Simulation summary

formula & space group & case & theory & remark & result \\
\hline
SrGaSi & P-6m2, #187 & - & r²SCAN+rVV10 & - & DOS near EF (about ±0.2 eV) 0.333 states/eV per atom; ⟨vF⟩ 6.555 10⁵ m/s \\
PbSe2 & I4/mcm & Ir substituting for Pb, 1 in 8 & r²SCAN+rVV10 & - & theoretical HOMO-LUMO gap 0.000 eV \\
HgZn4SSe4 & F222, #22 & - & CAM-B3LYP & - & strong-absorption edge at α = 10 × 10⁴ cm⁻¹ 4.987 eV; reflectivity at 589 nm 14.12 %; 589 nm refractive index 2.204; extinction coefficient κ (λ = 589 nm) 0.000; 193 nm refractive index 2.722; extinction coefficient κ (λ = 193 nm) 0.474 \\
GdPtP & P-6m2, #187 & - & DFT (PBEsol) & - & DOS near EF (about ±0.2 eV) 0.404 states/eV per atom; ⟨vF⟩ 4.363 10⁵ m/s; electron spin polarization in an energy window around EF -5.12 %; maximum spin magnetic moment on a single atom 6.998 μB \\
NiAs-type CoS & P63/mmc & (10-10) surface, 8.6 Å film & MS-PBEl & - & DOS near EF (about ±0.2 eV) 0.647 states/eV per atom \\
NiGeP3 (010) surface & Cc, #9 & t_film = 15.8 Å & hybrid DFT (HSE06) & doubtful: it includes the strain energy of another functional's geometry & specific surface energy 0.68 J m⁻² \\
V12MnAl3 & Pmmm & neutral V vacancy (site 1 of 5), 32-atom cell & DFT (PBEsol) & - & DOS near EF (about ±0.4 eV) 1.208 states/eV per atom \\
MgAgZn2 & I-4m2, #119 & - & hybrid DFT (HSE06) & doubtful: it includes the strain energy of another functional's geometry & E_form -0.07 eV/atom \\
ZrTiSe4 & P2/m, #10 & Pt_Ti, substituted fraction x = 1/4 & OFR2 & doubtful: it includes the strain energy of another functional's geometry & ΔE_sub 2.94 eV \\
KNaBeGeCl6 & R3 & - & DD-r²SCANH & - & theoretical energy band gap 6.72 eV \\
Ta2VW3 (110) surface & P4/mmm, #123 & t_film = 6.7 Å & r²SCAN+SOC & - & theoretical energy band gap 0.00 eV \\
ZrRuIn & - & thin (010)-oriented layer, approximately 12 Å in thickness, {001}-oriented with respect to the parent tetragonal axes & DFT (r2SCAN) & - & DOS near EF (about ±0.2 eV) 0.781 states/eV per atom \\
Ru2IrCo2 & Cm, #8 & - & PBEsol+DMFT & - & largest local d moment surviving at long times in the paramagnet 0.525 μB; maximum instantaneous local moment of a d shell 1.575 μB; mass enhancement m*/m 1.559 \\
Mn2AlGa5 & C222, #21 & - & DFT (r2SCAN) & - & mean separation ⟨d⟩ between gallium and its 12 closest neighbors 2.784 Å \\
Rh4CuAl3 & Pmmm, #47 & neutral Cu_Al (14-fold site), 32-atom simulation cell, with respect to the elemental phases & hybrid DFT (HSE06) & doubtful: it includes the strain energy of another functional's geometry & energy of formation 2.93 eV \\
MgNi2Si2 & I4/mmm, #139 & In_Si, substituted fraction x = 1/10 & TM & doubtful: it includes the strain energy of another functional's geometry & ΔE_sub 1.73 eV \\
LaNiO6I (11-20) surface & P312, #149 & t_film = 5.2 Å & HSE12s & - & theoretical energy band gap 2.56 eV \\
AlB2-type yttrium diboride & - & Lu_Y, substituted fraction x = 1/8 & r²SCAN+rVV10 & doubtful: it includes the strain energy of another functional's geometry & ΔE_sub -0.29 eV \\
MgAl2Se2S2 & C2, #5 & - & PET-OMat-S+D3(BJ) (machine-learned potential) & - & atomic volume 22.8 A^3/atom \\
KNa2P (100) surface & Pmmn, #59 & t_film = 14.7 Å & DFT (r2SCAN) & - & ionisation energy 3.22 eV \\
Sc2Rh6B & Fm-3m, #225 & neutral V_Rh, 36-atom simulation cell, with respect to the elemental phases & DFT (r2SCAN) & - & energy of formation 2.19 eV \\
Pt4Pd4Bi & I4/mmm & (100) surface, 16.9 Å film & DFT (r2SCAN) & - & theoretical energy band gap 0.00 eV \\
ZrTiSnS6 & P3m1, #156 & Ta_Ti, substituted fraction x = 1/4 & r²SCAN+rVV10 & - & maximum spin magnetic moment on a single atom 0.213 μB \\
A15 Nb3Ir & - & As_Ir, substituted fraction x = 1/8 & DFT (PBEsol) & - & ΔE_sub 0.27 eV \\
Zr6CO2 & - & (10-10) film, about 15 Å thick (on the ordered crystal's own axes), with N for the outermost O & DFT (PBEsol) & - & average nearest-neighbor distance 2.222 Å; thickness t measured between outermost atomic centres 12.84 Å; distance from a substituent to the closest unsubstituted atom of the slab 2.091 Å \\
BaMg2P2 & I4/mmm, #139 & neutral V_Ba, 45-atom simulation cell, with respect to the elemental phases & hybrid DFT (HSE06) & doubtful: it includes the strain energy of another functional's geometry & energy of formation 5.27 eV \\
AgSbS & Pnma & - & HSE12s+SOC & - & theoretical direct gap Eg,dir 0.937 eV \\
MgHg2S3 (010) surface & Imm2, #44 & t_film = 6.1 Å & DFT (r2SCAN) & - & ionisation energy 6.22 eV \\
Ca3Pd4Sn2 & C2/m & (010) surface, 6.8 Å film & hybrid DFT (HSE06) & - & theoretical energy band gap 0.00 eV \\
Sc3AlO6 & C2/m, #12 & neutral Al_Sc (6-fold site), 40-atom host supercell & DFT (r2SCAN) & - & mean outward relaxation of the nearest neighbours around the defect -0.153 Å; maximum host-atom displacement 0.262 Å \\
Pd6AlCd & P4/mmm, #123 & - & DFT (r2SCAN) & - & density 10.56 g/cc; average nearest-neighbor distance 2.711 Å; mean separation ⟨d⟩ between cadmium and its 12 closest neighbors 2.839 Å; mean separation ⟨d⟩ between aluminum and its 12 closest neighbors 2.747 Å \\
NbTe2 (niobium ditelluride) & P63/mmc, #194 & - & DFT-LDA & - & DOS near EF (about ±0.4 eV) 0.657 states/eV per atom \\